crystal	space group	functional	theoretical E_gap [eV]
ReCl4	P2/m	r2SCAN+rVV10	0.89